1. amorphous InGaZnO4 (cooled at 270 K/ps), H atom (neighbours Zn at 1.59 Å (which has 3 O), Zn at 2.02 Å (4 O); nearest O at 2.65 and 2.66 Å) at interstitial H (charge -1; as H on metal; nearest metals Zn at 1.6 Å, Zn at 2.0 Å, In at 2.7 Å, Ga at 2.8 Å and Zn at 3.1 Å): LAK on r²SCAN geometries (remark: such values missed their lab check, which had only other elements; a learned potential made the glass; usually not the lowest form at this charge; includes a lasting rearrangement of the glass) quadrupole coupling C_Q of ²H 0.057 MHz, field-gradient asymmetry η 0.26
2. amorphous In-Ga-Zn-O (In:Ga:Zn = 2:1:1), H atom (neighbours In at 1.81 Å (which has 4 O), In at 1.94 Å (5 O); nearest O at 2.56 and 2.64 Å) at an O vacancy holding two H (charge +2; as one H on metal and a hydroxyl; the missing O was bonded to 3 In; nearest metals In at 1.9 Å, In at 2.1 Å, In at 2.3 Å, In at 3.1 Å and Ga at 3.3 Å): HSE06 on r²SCAN geometries (remark: such values missed their lab check, which had only other elements; a learned potential made the glass) quadrupole coupling C_Q of ²H 0.063 MHz, field-gradient asymmetry η 0.24
3. amorphous In-Ga-Zn oxide (In:Ga:Zn = 1:1:4), H atom (neighbours Zn at 1.58 Å (which has 3 O), Zn at 1.70 Å (4 O); nearest O at 2.24 and 2.53 Å) at an O vacancy holding one H (charge -1; as H on metal; the missing O was bonded to 4 Zn; nearest metals Zn at 1.5 Å, Zn at 1.7 Å, In at 2.1 Å, Zn at 2.7 Å and Zn at 3.3 Å): r²SCAN (remark: such values missed their lab check, which had only other elements; a learned potential made the glass; it may ionize in a larger cell; metals trap two of the electrons, and in HSE06 such forms are almost never as stable as charge +1) quadrupole coupling C_Q of ²H 0.068 MHz, field-gradient asymmetry η 0.53
4. amorphous In-Ga-O with In:Ga = 1:1, H atom (neighbours Ga at 1.67 Å (which has 4 O), In at 2.13 Å (5 O); nearest O at 2.69 and 2.71 Å) at an O vacancy holding one H (charge +1; as H on metal; the missing O was bonded to 1 In and 2 Ga; nearest metals Ga at 1.8 Å, Ga at 2.2 Å, In at 2.5 Å, Ga at 2.8 Å and In at 3.6 Å): LAK on r²SCAN geometries (remark: such values missed their lab check, which had only other elements; a learned potential made the glass) quadrupole coupling C_Q of ²H 0.077 MHz, field-gradient asymmetry η 0.06
5. amorphous In-Ga-O with In:Ga = 3:1, H atom (neighbours Ga at 1.65 Å (which has 3 O), In at 1.93 Å (4 O); nearest O at 2.46 and 2.48 Å) at an O vacancy holding one H (charge -1; as H on metal; the missing O was bonded to 2 In and 1 Ga; nearest metals In at 2.0 Å, In at 2.0 Å, In at 3.4 Å, In at 3.4 Å and In at 3.5 Å): LAK on r²SCAN geometries (remark: such values missed their lab check, which had only other elements; a learned potential made the glass; metals trap two of the electrons, and in HSE06 such forms are almost never as stable as charge +1) quadrupole coupling C_Q of ²H 0.083 MHz, field-gradient asymmetry η 0.12
6. amorphous Ga2O3, H atom (neighbours Ga at 1.52 Å (which has 4 O); nearest O at 2.38 and 2.53 Å) at an O vacancy holding two H (charge 0; as two H on metals; the missing O was bonded to 3 Ga; nearest metals Ga at 1.8 Å, Ga at 1.8 Å, Ga at 2.5 Å, Ga at 3.1 Å and Ga at 3.5 Å): HSE06 on r²SCAN geometries (remark: such values missed their lab check, which had only other elements; a learned potential made the glass) quadrupole coupling C_Q of ²H 0.084 MHz, field-gradient asymmetry η 0.06
7. amorphous Ga-Zn-O with Ga:Zn = 1:5, H atom (of a hydroxyl; nearest O at 0.973 and 2.40 Å; its O has Zn at 2.02 Å (which has 4 O), Zn at 2.08 Å (4 O), Zn at 2.15 Å (4 O)) at interstitial H (charge -1; as a hydroxyl; nearest metals Zn at 2.4 Å, Zn at 2.4 Å, Zn at 2.4 Å, Ga at 2.9 Å and Zn at 2.9 Å): r²SCAN (remark: such values missed their lab check, which had only other elements; a learned potential made the glass; metals trap two of the electrons, and in HSE06 such forms are almost never as stable as charge +1) quadrupole coupling C_Q of ²H 0.278 MHz, field-gradient asymmetry η 0.01
8. amorphous In-Ga-Zn oxide (In:Ga:Zn = 1:3:2), H atom (neighbours Ga at 1.54 Å (which has 3 O), Zn at 2.07 Å (3 O); nearest O at 2.51 and 2.60 Å) at an O vacancy holding two H (charge 0; as two H on metals; the missing O was bonded to 1 In, 1 Ga and 2 Zn; nearest metals Zn at 1.7 Å, Ga at 1.9 Å, Zn at 2.3 Å, In at 2.4 Å and Zn at 3.5 Å): HSE06 on r²SCAN geometries (remark: such values missed their lab check, which had only other elements; a learned potential made the glass) quadrupole coupling C_Q of ²H 0.081 MHz, field-gradient asymmetry η 0.17
9. amorphous In-Zn-O with In:Zn = 1:3, H atom (of a hydroxyl; nearest O at 0.976 and 2.03 Å; its O has Zn at 2.09 Å (which has 4 O), Zn at 2.13 Å (5 O), In at 2.19 Å (6 O)) at interstitial H (charge -1; as a hydroxyl; nearest metals Zn at 2.3 Å, Zn at 2.5 Å, Zn at 2.6 Å, In at 2.7 Å and Zn at 3.0 Å): LAK on r²SCAN geometries (remark: such values missed their lab check, which had only other elements; a learned potential made the glass; it may ionize in a larger cell; metals trap two of the electrons, and in HSE06 such forms are almost never as stable as charge +1) quadrupole coupling C_Q of ²H 0.269 MHz, field-gradient asymmetry η 0.04
10. amorphous In-Ga-Zn-O (In:Ga:Zn = 1:3:6), H atom (neighbours Ga at 1.56 Å (which has 3 O); nearest O at 2.71 and 2.74 Å) at an O vacancy holding one H (charge -1; as H on metal; the missing O was bonded to 1 Ga and 3 Zn; nearest metals Ga at 1.7 Å, Zn at 2.0 Å, Zn at 2.7 Å, Zn at 3.1 Å and Zn at 3.2 Å): r²SCAN (remark: such values missed their lab check, which had only other elements; a learned potential made the glass; it may ionize in a larger cell; metals trap two of the electrons, and in HSE06 such forms are almost never as stable as charge +1) quadrupole coupling C_Q of ²H 0.072 MHz, field-gradient asymmetry η 0.07
11. amorphous In-Ga-Zn-O (In:Ga:Zn = 2:2:1), H atom (neighbours In at 1.81 Å (which has 4 O), Ga at 1.91 Å (4 O); nearest O at 2.42 and 2.56 Å) at interstitial H (charge -1; as H on metal; nearest metals In at 1.8 Å, Ga at 1.9 Å, Zn at 3.3 Å, In at 3.4 Å and In at 3.4 Å): r²SCAN (remark: such values missed their lab check, which had only other elements; a learned potential made the glass; usually not the lowest form at this charge; includes a lasting rearrangement of the glass) quadrupole coupling C_Q of ²H 0.062 MHz, field-gradient asymmetry η 0.26
12. amorphous In-Ga-Zn-O (In:Ga:Zn = 10:1:1), H atom (of a hydroxyl; nearest O at 0.986 and 2.76 Å; its O has In at 2.15 Å (which has 5 O), In at 2.17 Å (6 O), In at 2.35 Å (5 O)) at interstitial H (charge -1; as a hydroxyl; nearest metals In at 2.4 Å, In at 2.5 Å, In at 2.6 Å, In at 2.7 Å and In at 2.9 Å): LAK on r²SCAN geometries (remark: such values missed their lab check, which had only other elements; a learned potential made the glass; the structure isn't a minimum in HSE06; it may ionize in a larger cell; metals trap two of the electrons, and in HSE06 such forms are almost never as stable as charge +1; includes a lasting rearrangement of the glass) quadrupole coupling C_Q of ²H 0.234 MHz, field-gradient asymmetry η 0.08
13. amorphous In-Ga-O with In:Ga = 2:1, H atom (neighbours In at 1.88 Å (which has 5 O), In at 1.96 Å (5 O); nearest O at 2.54 and 2.58 Å; H at 2.28 Å) at an O vacancy holding two H (charge 0; as two H on metals; the missing O was bonded to 3 In and 1 Ga; nearest metals Ga at 1.9 Å, In at 2.2 Å, In at 2.3 Å, In at 2.5 Å and In at 3.4 Å): r²SCAN (remark: such values missed their lab check, which had only other elements; a learned potential made the glass) quadrupole coupling C_Q of ²H 0.042 MHz, field-gradient asymmetry η 0.66
14. amorphous In-Zn-O with In:Zn = 2:1, H atom (neighbours Zn at 1.78 Å (which has 3 O), In at 1.88 Å (4 O); nearest O at 2.63 and 2.73 Å) at an O vacancy holding two H (charge 0; as two H on metals; the missing O was bonded to 2 In and 2 Zn; nearest metals In at 2.1 Å, Zn at 2.2 Å, Zn at 2.3 Å, In at 2.3 Å and Zn at 3.3 Å): HSE06 on r²SCAN geometries (remark: such values missed their lab check, which had only other elements; a learned potential made the glass) quadrupole coupling C_Q of ²H 0.061 MHz, field-gradient asymmetry η 0.25
15. amorphous Ga-Zn-O with Ga:Zn = 1:2, H atom (neighbours Ga at 1.62 Å (which has 4 O), Zn at 1.69 Å (2 O); nearest O at 2.42 and 2.52 Å) at an O vacancy holding two H (charge 0; as two H on metals; the missing O was bonded to 1 Ga and 3 Zn; nearest metals Zn at 1.6 Å, Ga at 1.9 Å, Zn at 1.9 Å, Zn at 3.0 Å and Zn at 3.2 Å): HSE06 on r²SCAN geometries (remark: such values missed their lab check, which had only other elements; a learned potential made the glass) quadrupole coupling C_Q of ²H 0.103 MHz, field-gradient asymmetry η 0.10
16. amorphous Ga-Zn-O with Ga:Zn = 1:1, H atom (neighbours Zn at 1.60 Å (which has 3 O), Zn at 1.86 Å (4 O); nearest O at 2.40 and 2.50 Å) at interstitial H (charge -1; as H on metal; nearest metals Zn at 1.6 Å, Zn at 1.9 Å, Ga at 2.2 Å, Ga at 3.0 Å and Ga at 3.1 Å): HSE06 on r²SCAN geometries (remark: such values missed their lab check, which had only other elements; a learned potential made the glass; usually not the lowest form at this charge) quadrupole coupling C_Q of ²H 0.062 MHz, field-gradient asymmetry η 0.23
17. amorphous In-Ga-Zn oxide (In:Ga:Zn = 1:1:2), H atom (of a hydroxyl; nearest O at 0.967 and 2.64 Å; its O has Zn at 2.00 Å (which has 4 O), Zn at 2.04 Å (4 O), In at 2.39 Å (6 O); H at 2.10 Å) at an O vacancy holding two H (charge +2; as one H on metal and a hydroxyl; the missing O was bonded to 2 In and 2 Zn; nearest metals In at 2.0 Å, Zn at 2.5 Å, In at 2.8 Å, Zn at 3.1 Å and Zn at 3.5 Å): r²SCAN (remark: such values missed their lab check, which had only other elements; a learned potential made the glass) quadrupole coupling C_Q of ²H 0.299 MHz, field-gradient asymmetry η 0.03
18. amorphous In-Ga-Zn-O (In:Ga:Zn = 3:1:2), H atom (neighbours Zn at 1.80 Å (which has 5 O), In at 1.90 Å (4 O); nearest O at 2.68 and 2.69 Å) at an O vacancy holding one H (charge +1; as H on metal; the missing O was bonded to 2 In and 2 Zn; nearest metals Zn at 1.8 Å, In at 2.1 Å, In at 2.5 Å, Zn at 2.6 Å and In at 3.1 Å): HSE06 on r²SCAN geometries (remark: such values missed their lab check, which had only other elements; a learned potential made the glass) quadrupole coupling C_Q of ²H 0.064 MHz, field-gradient asymmetry η 0.08
19. amorphous In-Ga-Zn-O (In:Ga:Zn = 1:4:1), H atom (neighbours Ga at 1.67 Å (which has 4 O), Ga at 1.90 Å (4 O); nearest O at 2.42 and 2.44 Å) at an O vacancy holding one H (charge -1; as H on metal; the missing O was bonded to 3 Ga; nearest metals Ga at 1.8 Å, Ga at 2.0 Å, Ga at 2.3 Å, In at 2.8 Å and Ga at 2.9 Å): HSE06 on r²SCAN geometries (remark: such values missed their lab check, which had only other elements; a learned potential made the glass; metals trap two of the electrons, and in HSE06 such forms are almost never as stable as charge +1; includes a lasting rearrangement of the glass) quadrupole coupling C_Q of ²H 0.079 MHz, field-gradient asymmetry η 0.12
20. amorphous In-Ga-Zn-O (In:Ga:Zn = 1:2:1), H atom (of a hydroxyl; nearest O at 1.008 and 1.52 Å; its O has Ga at 1.85 Å (which has 4 O), Zn at 1.95 Å (4 O)) at interstitial H (charge -1; as a hydroxyl; nearest metals Zn at 2.4 Å, Ga at 2.5 Å, Zn at 2.6 Å, Ga at 2.7 Å and Zn at 2.7 Å): LAK on r²SCAN geometries (remark: such values missed their lab check, which had only other elements; a learned potential made the glass; it may ionize in a larger cell; metals trap two of the electrons, and in HSE06 such forms are almost never as stable as charge +1) quadrupole coupling C_Q of ²H 0.170 MHz, field-gradient asymmetry η 0.10
21. amorphous In-Ga-Zn-O (In:Ga:Zn = 5:1:3), H atom (neighbours In at 1.87 Å (which has 4 O), In at 1.96 Å (4 O); nearest O at 2.71 and 2.84 Å) at an O vacancy holding two H (charge +2; as one H on metal and a hydroxyl; the missing O was bonded to 3 In and 1 Zn; nearest metals In at 2.1 Å, In at 2.1 Å, In at 2.6 Å, Zn at 2.7 Å and In at 3.6 Å): LAK on r²SCAN geometries (remark: such values missed their lab check, which had only other elements; a learned potential made the glass; includes a lasting rearrangement of the glass) quadrupole coupling C_Q of ²H 0.066 MHz, field-gradient asymmetry η 0.04
22. amorphous In-Ga-Zn-O (In:Ga:Zn = 5:1:6), H atom (of a hydroxyl; nearest O at 0.972 and 2.39 Å; its O has Zn at 2.12 Å (which has 4 O), Zn at 2.18 Å (4 O), In at 2.22 Å (5 O)) at interstitial H (charge +1; as a hydroxyl; nearest metals Zn at 2.5 Å, Zn at 2.6 Å, In at 2.7 Å, In at 3.0 Å and Zn at 3.3 Å): LAK on r²SCAN geometries (remark: such values missed their lab check, which had only other elements; a learned potential made the glass) quadrupole coupling C_Q of ²H 0.286 MHz, field-gradient asymmetry η 0.01
23. amorphous In-Zn-O with In:Zn = 1:1, H atom (neighbours In at 1.87 Å (which has 4 O), In at 2.08 Å (5 O), In at 2.43 Å (5 O); nearest O at 2.54 and 2.55 Å) at an O vacancy holding one H (charge +1; as H on metal; the missing O was bonded to 4 In; nearest metals In at 2.1 Å, In at 2.2 Å, In at 2.2 Å, In at 2.4 Å and Zn at 3.5 Å): r²SCAN (remark: such values missed their lab check, which had only other elements; a learned potential made the glass) quadrupole coupling C_Q of ²H 0.038 MHz, field-gradient asymmetry η 0.14
24. amorphous In-Ga-Zn-O (In:Ga:Zn = 4:1:1), H atom (neighbours In at 1.85 Å (which has 5 O), In at 1.91 Å (5 O); nearest O at 2.56 and 2.64 Å) at interstitial H (charge -1; as H on metal; nearest metals In at 1.8 Å, In at 1.9 Å, Zn at 3.1 Å, In at 3.3 Å and Ga at 3.3 Å): LAK on r²SCAN geometries (remark: such values missed their lab check, which had only other elements; a learned potential made the glass; usually not the lowest form at this charge) quadrupole coupling C_Q of ²H 0.076 MHz, field-gradient asymmetry η 0.05
25. amorphous In-Zn-O with In:Zn = 1:2, H atom (of a hydroxyl; nearest O at 0.980 and 1.80 Å; its O has In at 2.09 Å (which has 5 O), In at 2.17 Å (6 O)) at interstitial H (charge +1; as a hydroxyl; nearest metals Zn at 2.3 Å, In at 2.6 Å, In at 2.8 Å, In at 2.9 Å and Zn at 3.2 Å): LAK on r²SCAN geometries (remark: such values missed their lab check, which had only other elements; a learned potential made the glass) quadrupole coupling C_Q of ²H 0.242 MHz, field-gradient asymmetry η 0.11
26. amorphous In-Ga-Zn oxide (In:Ga:Zn = 3:2:1), H atom (of a hydroxyl; nearest O at 0.985 and 1.79 Å; its O has In at 2.09 Å (which has 5 O), In at 2.19 Å (6 O)) at interstitial H (charge +1; as a hydroxyl; nearest metals In at 2.5 Å, In at 2.7 Å, In at 2.7 Å, In at 2.9 Å and Ga at 2.9 Å): LAK on r²SCAN geometries (remark: such values missed their lab check, which had only other elements; a learned potential made the glass) quadrupole coupling C_Q of ²H 0.233 MHz, field-gradient asymmetry η 0.05